DFT results

Task: estimate the HSE06 ΔSCF on r2SCAN+rVV10 geometries result for a Zr atom (in C6H18N3Zr; bonded to 3 N, and to Ge of the surface) of the adsorbed product of the step Ge-H* + Zr(NMe2)4 → Ge-Zr(NMe2)3* + HNMe2 on H–Ge(100)(2×1) with one Ge–H bond per dimer atom (areal coverage of 0.78 per square nanometer) (remark: not checked against measurements; the product may have lower forms; less sure for a transition metal in a compound).
Answer: Zr 3d5/2 binding energy shift referenced to Zr bonded to 4 N in gas-phase tetrakis(dimethylamido)zirconium -0.20 eV